Ge1 In1 S5 Ta1 (P-1) was studied in r2SCAN shifted to the HSE06 gap, where its principal refractive index at 589 nm (axis inclined 41° to c) equals 2.81, its principal refractive index at 589 nm (11° from b) equals 3.44 and its principal refractive index at 589 nm (axis inclined 52° to c) equals 4.07.